{"formula": "AlTe₂Y", "sg": "Pm", "xc": "DFT (r2SCAN)", "bulk modulus B_0 [GPa]": 53}